Computed values

1. CH3C(ads) → CH2C(ads) + H(ads) on Al-terminated RuAl(100): optB88-vdW//rev-vdW-DF2 (remark: not checked against measurements) reaction energy (each species adsorbed separately) 0.13 eV
2. a-SiO2 (4.1 Si-CH3/nm²), reaction Mo(CO)6 → MoC6O6(CH3)* (in which the surface's Si-C bond parts, with what it took from the surface in brackets), 1.45 nm² periodic slab model: r²SCAN+rVV10 (remark: not checked against measurements; may include the release of crowding strain; one patch of a glass that a learned potential made; the slab may have a lower form) reaction energy (from the separated reactants to the adsorbed products) 0.04 eV
3. the reaction HCOOH* → HCO* + OH* on Ru(0001) precovered with 1.3 (EtCp) per nm², 1.59 nm² cell: r²SCAN+rVV10//rev-vdW-DF2 (remark: not checked against measurements; an adsorbed state may be short-lived) reaction energy (each species adsorbed separately) -0.80 eV
4. the reaction Al(N(CH3)2)(CH3)* → Al(CH3)* + N(CH3)2* on Mo(321): rev-vdW-DF2 (remark: this method puts whole depositions too far uphill) reaction energy (each species adsorbed separately) -0.70 eV
5. hydrogen transfer step MeC(NiPr)2* + H2O2* → MeC(NiPr)(NHiPr)* + OOH* on Cu(111), HiPr-amd: N,N'-diisopropylacetamidine, iPr-amd: N,N'-diisopropylacetamidinate: r²SCAN+rVV10//rev-vdW-DF2 (remark: not checked against measurements) reaction energy (each species adsorbed separately) -0.33 eV
6. m-ZrO2(-111) hydroxylated with 4.5 bridging OH nm⁻², reaction O-H* + HfCp(OMe)3 → O-Hf(C5H5)(OMe)2* + MeOH (HfCp(OMe)3 = (cyclopentadienyl)trimethoxohafnium), 1.33 nm² periodic slab model: optB88-vdW//r²SCAN+rVV10 (remark: not checked against measurements) reaction energy (from the separated reactants to the adsorbed products) -2.92 eV, reaction energy (from the separated reactants to the separated products) -2.39 eV, desorption energy of the gaseous product 0.53 eV
7. a-SiCN:H with 39 at.% H (modeled as Si36N22C28H54), reaction Si-CH3 + H2S → Si-SH + CH4 of one molecule with one Si-CH3 bond, minimum from a search over such bonds: r²SCAN+rVV10 (remark: this method missed its lab check on reaction energies; the glass is a bond-switching model) reaction energy (from the free gas and the empty glass, with the by-product removed to the gas, negative if favourable) -1.04 eV
8. native copper oxide modeled as Cu2O(100) with 5.6 bridging OH nm⁻², reaction C6H11O* + H2 → C6H12O + H* at a full inhibitor layer of 3-hexyne (bound by hexyne + H* → C6H11*; 2.8 per nm²), 1.43 nm² periodic slab model: optB88-vdW//r²SCAN+rVV10 (remark: r2SCAN+rVV10 missed its lab check on layers' densities and losses) reaction energy (from the separated reactants to the separated products) 0.93 eV